Crystal, Space group, Case, Functional, Remark, Result
gaseous Zn(nBu)⁺, -, "singlet, cation of: butylzinc", ωB97X-D3(BJ), -, zero point energy (ZPE) 3.321 eV
InF3(01-12), -, "reaction InCl* + 2 F* → In vacancy + InF2Cl(g) at a top In atom (originally bonded to 6 F), 1.17 nm² supercell", HSE06-D3(BJ)//r2SCAN+rVV10, not checked against measurements, desorption energy of the volatile etch product 4.58 eV
aqueous cleavage of the B-N bond of B(OH)2-NHB(NH2)2 (a cluster model of boron nitride) by H3PO4, -, "3 additional explicit water molecules, 1 M etchant, associative mechanism", ωB97M-V/SMD//B3LYP-D4, this method missed its lab check, "relative Gibbs energy of the post-reaction complex (25 °C, separated reactants as zero) -28.2 kJ/mol"
H2O adsorption on Si(100)-2×1 with a single Cl on each atom of every dimer, -, 0.85 intact molecules per nm², rev-vdW-DF2//r2SCAN+rVV10, not checked against measurements, adsorption energy (negative if bound) -0.32 eV
"a free-standing (0001) film of 8 cation layers cut from α (corundum, R-3c) Al2O3", -, "indexed on a 4.8 × 4.8 × 13.0 Å cell, at +2% biaxial strain, bare", LDA on r2SCAN+rVV10 geometries, not checked against measurements, "surface formation energy (mean of both faces, relative to the equally strained crystal) 1.78 J/m^2; energy relative to the bulk α (corundum, R-3c) phase without strain 319.5 meV per cation; energy of the equally strained crystal that it was cut from relative to the bulk α (corundum, R-3c) phase without strain 36.6 meV per cation; absolute vacuum-level difference between the two surfaces 0.01 eV"
"surface reaction CH3CH_ads → CH3_ads + CH_ads on TaSi2(10-12), Si termination", -, -, r2SCAN+rVV10//rev-vdW-DF2, not checked against measurements, reaction energy for separately adsorbed reactants and products -0.64 eV
reaction Ta((CH3)3CNH)N* → Ta((CH3)3CN)N* + H* on N-terminated ε-TaN(10-11), -, -, harmonic transition-state theory on optB88-vdW//rev-vdW-DF2, "the same calculation in rev-vdW-DF2 missed its lab check on barriers; the barrier may be too low, as DFT didn't follow the whole path", "log10(k1/s⁻¹), forward step, T = 200 °C 5.1; log10(k1/s⁻¹), forward step, T = 300 °C 6.7; log10(k1/s⁻¹), forward step, T = 400 °C 7.8; 300 °C reverse rate constant per site at unit coverages, log10(k/s⁻¹) -1.7"
gas-phase reaction SiH2(CH3)2 → SiHCH3 + CH4, -, -, optB88-vdW//PBE0-D3(BJ), not checked against measurements, "heat of reaction, ΔH, at 298 K 214.3 kJ/mol"
InAs, -, "Be_In, q = -1, without phonon-carrier scattering", HSE06 (partly with r2SCAN force constants) + T-matrix and Boltzmann transport, the same calculation in r2SCAN missed its lab check on dopants that give free carriers; the defect's scattering is probably a little low, lattice heat conductivity for 1 × 10¹⁷ defects per cubic centimetre at 300 K 27.2 W/mK; lattice thermal conductivity (LTC) with 1 × 10^18 defects/cm^3 at T = 300 K 27.1 W/mK; phonon thermal conductivity at 300 K and a defect density of 1 × 10¹⁹ cm⁻³ 25.8 W/mK; lattice heat conductivity for 1 × 10²⁰ defects per cubic centimetre at 300 K 18.9 W/mK; phononic thermal conductivity at 300 K with 1 × 10²¹ defects per cubic centimetre 8.44 W/mK
gas-phase electron-impact dissociative ionization e + WF5(OH) → WF5⁺ + OH + 2e, -, -, B2GP-PLYP-D3(BJ)//ωB97X-D3(BJ), not checked against measurements, 0 K thermochemical limit for the reaction 13.18 eV
IrCl(CO)3* + AlI2* → Ir(CO)3* + AlClI2* on IrAl(110) (Al/Ir termination), -, -, harmonic transition-state theory on rev-vdW-DF2, "this method missed its lab check on barriers; only an estimate, as no saddle converged", "log10 of the forward rate constant in s⁻¹ at 200 °C, per site at unit coverages 13.0; log10 of the forward rate constant in s⁻¹ at 300 °C, per site at unit coverages 13.1; log10 of the forward rate constant in s⁻¹ at 400 °C, per site at unit coverages 13.1; 300 °C reverse rate constant per site at unit coverages, log10(k/s⁻¹) 0.2"
"dried amorphous SiO2, with strained, exposed Si and 1.4 free OH per nm²", -, "reacted Hf(NEtMe)4 (split into C6H16HfN2 (on O and Si) and 2 × C3H8N (on Si)), coverage 0.69 per nm²", r2SCAN on r2SCAN+rVV10 geometries, "one small patch, and a learned potential made the glass; the surface is metastable, as it has a lower form; other products may be lower", adsorbate-induced vacuum level shift relative to the adsorbate-free surface -0.78 eV
Ir, Fm-3m, "free-standing 1.78 nm thick (111) film, 8 atomic layers, with 7.8 O atoms/nm² adsorbed in an ordered layer on the top face, 300 K, current along [1-21]", PBEsol on rescaled r2SCAN geometries, not checked against measurements, width-normalized ballistic conductance 32.7 G₀/nm; ballistic conductance per unit cross-sectional area 1.43 ×10¹⁵ S/m²; conductance per unit cross section relative to bulk in the ballistic limit 0.708; conductivity normalised by its bulk value at the same constant τ 0.522; ballistic conductance relative to the clean film along the same crystal direction 0.855
amorphous In-Ga-Zn oxide (In:Ga:Zn = 2:1:1), -, "O atom (neighbours Ga at 1.82 Å (which has 4 O), In at 2.11 Å (5 O), In at 2.23 Å (6 O)), defect-free, quenched sample 1, 1 eV broadening, energy scale calibrated to ZnO's measured peak", r2SCAN with half a core hole, such values missed their lab check; a learned potential made the glass, photon energy at which the O K-edge absorption cross section first reaches 0.25 Mb 531.73 eV; absorption-weighted mean photon energy ⟨E⟩ at the O K edge from 528 to 548 eV 538.61 eV; photon energy of the 1st of 2 absorption maxima at the oxygen K edge 534.1 eV; absorption peak position E_peak at the O K edge (peak 2 of 2) 538.2 eV
"the aqueous conversion of [CeCl2(H2O)6]²⁺ (square antiprismatic, singlet) to [CeCl2(H2O)7]²⁺ (tricapped trigonal prismatic, singlet)", -, balanced by liquid water, ωB97M-V/SMD//B3LYP-D4 with no outer waters, not checked against measurements, ΔG° at 25 °C 8.7 kJ/mol
interstitial O in non-crystalline In-Ga oxide of metal ratio In:Ga = 2:1, -, "at a site where it rests at charge 0 as a peroxide ion, with O bonded to In at 2.18 Å, In at 2.23 Å, In at 2.26 Å, and O bonded to In at 2.17 Å, In at 2.43 Å, In at 2.56 Å", HSE, "a learned potential made the glass; not checked against measurements, and a related check on crystals missed; one site in one model", E(0/-2) - E_VBM 1.79 eV
"La,Ta-codoped polar orthorhombic HfO2 (Pca2₁) with 6.25% La and 6.25% Ta on the cation sites", -, "0 GPa, Hf28La2Ta2O64 quasirandom supercell, single configuration", HSE, not checked against measurements, bulk modulus K (VRH) 204 GPa; G_VRH 108 GPa
gaseous Mo(NMe2), -, name: (dimethylamido)molybdenum, ωB97M-V without VV10//ωB97X-D3(BJ), not checked against measurements, electronic contribution to the mean static polarizability 15.8 Å3
amorphous InGaZnO4 (cooled at 270 K/ps), -, "O atom (bonded to 1 In, 1 Ga and 2 Zn at 1.86 to 2.29 Å), defect-free, quenched sample 6", LAK on r2SCAN geometries, such values missed their lab check; a learned potential made the glass, ¹⁷O C_Q -3.09 MHz
the reaction SiIN(C(CH3)(NCH(CH3)2))(CH(CH3)2)* → SiN(C(CH3)(NCH(CH3)2))(CH(CH3)2)* + I* on Ni-terminated δ-Ni2Si(100) (axes b < a < c), -, -, harmonic transition-state theory on rev-vdW-DF2, "this method missed its lab check on barriers; the surface itself rearranges; the barrier may be too low, as DFT didn't follow the whole path", "300 °C reverse rate constant per site at unit coverages, log10(k/s⁻¹) 5.6"
"atomic F adsorbed on a free monolayer of MoS2, with one top S in 16 missing", -, at an adsorbate coverage of 0.72 per square nanometre, r2SCAN+rVV10, -, "substrate deformation energy E_def,sub 0.22 eV; ΔE_int of the deformed adsorbate and slab -4.72 eV; nonlocal vdW term of the adsorption energy -0.11 eV; change in zero-point energy upon adsorption 0.06 eV; highest-frequency harmonic mode of the adsorbate 422 cm^-1"
Mo(110)/m-HfO2(010)/Mo(110) stack with 5.6 extra O atoms per nm², -, Hf atom (bonded to 6 O at 2.02 to 2.19 Å and 1 Mo at 3.65 Å; 2.0 Å from the defect's centre; 3.1 Å into the monoclinic HfO2(010) from the electrode's outer plane) at an O vacancy (1.9 Å into the monoclinic HfO2(010) from the electrode's outer plane) in a stack, LAK ΔSCF on r2SCAN geometries, atoms' shifts narrowly missed their lab check; one small model of the interface; the shift's zero is unsure by a few tenths of an eV; the frozen core made Hf's shifts 21% too large in test molecules, Hf 4f binding energy minus its mean over atoms 3 to 5.5 Å from the metal in monoclinic HfO2(010) without the defect -0.62 eV
substitutional fluorine impurity (F_O) in an amorphous oxide of In and Ga in the atomic ratio 1:5, -, "at an O site with original Ga–O bond lengths of 1.85, 1.90 and 1.91 Å", r²SCAN, a learned potential made the glass; not checked against measurements; one site in one model, E_CBM - E(+1/-1) -0.25 eV
gas-phase dissociative electron attachment e⁻ + InCl(NMe2) → In(NMe2)⁻ + Cl, -, -, r2SCAN-D4//ωB97X-D3(BJ), not checked against measurements, 0 K thermochemical limit for the reaction 2.34 eV